Task: estimate the DFT-r2SCAN result for a Bi2Ba3O6(1 0 0) slab (I4/mmm).
Answer: surface energy 0.37 J m⁻²